DFT results

Q: What does rev-vdW-DF2 give for one Ru atom filling a single Co vacancy 0.1 Å beneath the Co/Si-terminated (100) facet of CoSi (remark: this method missed its lab check on pure metals)?
A: The segregation energy ΔE_seg referenced to a like site 4.3 Å beneath the surface (negative values favour this site) is -0.30 eV.

Task: estimate the RPBE on r2SCAN geometries result for In replacing Ta at the peak of the γ-surface path for a 1/2[11̄1] displacement on (110) in Ta in Im3̄m (remark: not checked against measurements).
Answer: E_seg at the site nearest the fault plane, negative for binding -0.007 eV

Q: What does PBEsol on r2SCAN geometries give for interstitial B at the coherent twin boundary on (111) in Rh in Fm-3m (remark: not checked against measurements)?
A: The segregation energy at the lowest-energy site in the fault (negative = bound) is 0.219 eV and the segregation energy at the lowest-energy site near the fault (negative = bound) is 0.027 eV.

Q: What does HSE06 on r2SCAN geometries give for Cu interstitial at the (111) intrinsic stacking fault in ZnTe in F4̄3m (charge +1) (remark: not checked against measurements)?
A: The minimum segregation energy over sites in the planar fault, for the side of the polar fault on which the defect has the lower energy, negative if bound to the fault is -0.033 eV.

Task: estimate the DFT (r2SCAN) result for the He interstitial at a (110) APB in InAs in F4̄3m (after sliding sideways from the ideal structure, charge 0) (remark: not checked against measurements).
Answer: segregation energy at the lowest-energy site in the fault (negative = bound) -0.006 eV and segregation energy at the lowest-energy site near the fault (negative = bound) -0.036 eV

Task: estimate the RPBE on r2SCAN geometries result for Zr on Hf's site at the I2 stacking fault on (0001) in Hf in P63/mmc (remark: not checked against measurements).
Answer: E_seg at the site nearest the fault plane, negative for binding -0.017 eV

Task: estimate the RPBE on r2SCAN geometries result for As on Cu's site at the coherent twin boundary on (111) in Cu in Fm-3m (remark: not checked against measurements).
Answer: E_seg at the site nearest the fault plane, negative for binding -0.061 eV

Q: What does PBEsol on rescaled r2SCAN geometries (VASP) give for substitutional Ge on the C site at the (111) intrinsic stacking fault in SiC in F4̄3m (charge 0) (remark: not checked against measurements)?
A: The E_seg at the site nearest the fault plane, negative for binding is -0.039 eV.